Computed values

Within r2SCAN, Mo3Ni2N (space group P4132) is found to have an electronic density of states at the Fermi level N(E_F) of 0.39 per eV per atom.
LaYB12 (space group Fm-3m, no. 225) was studied in r2SCAN, where its electronic density of states at the Fermi level N(E_F) equals 0.12 per eV per atom.
Ta2V3Cu (space group P6_3/mmc, no. 194) was studied in r2SCAN, where its electronic density of states at the Fermi level N(E_F) equals 0.81 per eV per atom.
Within r2SCAN+rVV10, Sn2TeSe3 (space group Pmn2_1, no. 31) is found to have an electronic density of states at the Fermi level N(E_F) of 0.028 per eV per atom.
Within r2SCAN, Ta4AuZnC2 (space group P-6m2) is found to have an electronic density of states at the Fermi level N(E_F) of 0.47 per eV per atom.
CaNi4In2 (space group I4/mcm, no. 140) was studied in r2SCAN, where its electronic density of states at the Fermi level N(E_F) equals 0.70 per eV per atom.
Within r2SCAN, Ca2Au7Ge2 (space group C2/m, no. 12) is found to have an electronic density of states at the Fermi level N(E_F) of 0.36 per eV per atom.
CaEuPb2 (space group P4/mmm) was studied in r2SCAN, where its electronic density of states at the Fermi level N(E_F) equals 0.41 per eV per atom.
L10 PdCd was studied in r2SCAN, where its electronic density of states at the Fermi level N(E_F) equals 0.23 per eV per atom.
Within r2SCAN, CaMnAl4 (space group Pmma, no. 51) is found to have an electronic density of states at the Fermi level N(E_F) of 0.39 per eV per atom.
NiCu2Zn5 (space group I4/mmm) was studied in r2SCAN, where its electronic density of states at the Fermi level N(E_F) equals 0.30 per eV per atom.
Within r2SCAN, RhCu2Zn5 (space group I4/mmm) is found to have an electronic density of states at the Fermi level N(E_F) of 0.26 per eV per atom.
CuCo2Fe3(PO4)6 (space group P1) was studied in r2SCAN+U, where its electronic density of states at the Fermi level N(E_F) equals 0.12 per eV per atom.
Within r2SCAN, TiCuAs2 (space group P4/nmm, no. 129) is found to have an electronic density of states at the Fermi level N(E_F) of 0.47 per eV per atom.
Within r2SCAN, Ag3SnBr2F6 (space group C2/m) is found to have an electronic density of states at the Fermi level N(E_F) of 0.39 per eV per atom.
Zr2GeSiSe2 (space group P-4m2, no. 115) was studied in r2SCAN, where its electronic density of states at the Fermi level N(E_F) equals 0.095 per eV per atom.